First-principles data

hexagonal ordered GaTe0.5Se0.5 (space group No. 186), start: r²SCAN, carriers: holes
functional: G0W0@r2SCAN, with spin-orbit coupling where it matters, at 300 K
hole DOS effective mass (G0W0): 0.38 m0